DFT results

BaAg6P2 [No. 123] was studied in DFT (r2SCAN), where its reflectance trough wavelength equals 400 nm and its reflectivity at the dip equals 38 %.